DFT results

With HSE06, we obtain for a neutral Y vacancy (5-fold site) in Y8CTe3S3 (R-3m) (30-atom cell) a DOS within ~0.4 eV of EF of 0.384 states/eV per atom.